First-principles data

formula  space group  theory  result
Al6Am4O12Se  I-43m, #217  r²SCAN  maximum local spin magnetic moment μ_spin within a sphere 6.13 μB; total energy of the lowest non-AM ordering minus that of the lowest AM ordering -5.4 meV per magnetic atom
AgCoPSr  P4/nmm, #129  r²SCAN  maximum local spin magnetic moment μ_spin within a sphere 0.61 μB
hollandite KO8Ru4  -  r²SCAN  maximum local spin magnetic moment μ_spin within a sphere 0.80 μB; splitting between spin-up and spin-down bands averaged over the top 1 eV of filled states 0.044 eV; average spin splitting within 1 eV above the conduction band minimum 0.042 eV; maximum current spin polarization 36 %; total energy of the lowest non-AM ordering minus that of the lowest AM ordering 7.0 meV per magnetic atom
O6RuSrV  P3, #143  r²SCAN  maximum local spin magnetic moment μ_spin within a sphere 1.44 μB
Ca3MnO8Sr4  R-3m, #166  r2SCAN+U  maximum local spin magnetic moment μ_spin within a sphere 4.43 μB
F9NiPb2Rb3  P-3m1, #164  r2SCAN+U  maximum local spin magnetic moment μ_spin within a sphere 1.74 μB
F6FeTi  P-1, #2  r2SCAN+U  maximum local spin magnetic moment μ_spin within a sphere 3.48 μB
Tl2Mn3Cl8  C2/m  r2SCAN+U+rVV10  maximum local spin magnetic moment μ_spin within a sphere 4.48 μB
AlLa3MnS7  P6_3, #173  r²SCAN  maximum local spin magnetic moment μ_spin within a sphere 4.24 μB; splitting between spin-up and spin-down bands averaged over the top 1 eV of filled states 0.015 eV; average spin splitting within 1 eV above the conduction band minimum 0.006 eV; total energy of the lowest non-AM ordering minus that of the lowest AM ordering 0.0 meV per magnetic atom
CrO7P2Ra  P-1, #2  r2SCAN+U  maximum local spin magnetic moment μ_spin within a sphere 3.11 μB
IrV2S6  P-1  r2SCAN+rVV10  maximum local spin magnetic moment μ_spin within a sphere 0.74 μB
Co2PdRb2S4  C2/m, #12  r²SCAN  maximum local spin magnetic moment μ_spin within a sphere 1.07 μB
C4H6MnO6  P212121  r2SCAN+U+rVV10  maximum local spin magnetic moment μ_spin within a sphere 4.23 μB; splitting between spin-up and spin-down bands averaged over the top 1 eV of filled states 0.001 eV; average spin splitting within 1 eV above the conduction band minimum 0.007 eV; total energy of the lowest non-AM ordering minus that of the lowest AM ordering 0.3 meV per magnetic atom
HfTi4Nb  P21/m  r²SCAN  maximum local spin magnetic moment μ_spin within a sphere 0.91 μB
NiAl2S4  Imma  r²SCAN  maximum local spin magnetic moment μ_spin within a sphere 1.40 μB
Mg14FeCrO16  Pmmm  r2SCAN+U  maximum local spin magnetic moment μ_spin within a sphere 3.41 μB
CaY8  I4/mmm  r²SCAN  maximum local spin magnetic moment μ_spin within a sphere 0.55 μB
Fe3GaLi4O8  R-3m, #166  r2SCAN+U  maximum local spin magnetic moment μ_spin within a sphere 4.00 μB
BiCaO6Y2  R3, #146  r²SCAN  maximum local spin magnetic moment μ_spin within a sphere 0.18 μB
CoCr2Ir8  C2/m, #12  r²SCAN  maximum local spin magnetic moment μ_spin within a sphere 2.39 μB
Ag2MnNiO4  P2/m, #10  r2SCAN+U  maximum local spin magnetic moment μ_spin within a sphere 2.69 μB
Mn3CAs  Cmcm  r²SCAN  maximum local spin magnetic moment μ_spin within a sphere 2.90 μB; total energy of the lowest non-AM ordering minus that of the lowest AM ordering -100 meV per magnetic atom
CoPtV2  P4/mmm, #123  r²SCAN  maximum local spin magnetic moment μ_spin within a sphere 1.34 μB
MnPt2Zn2  Cmmm, #65  r²SCAN  maximum local spin magnetic moment μ_spin within a sphere 4.02 μB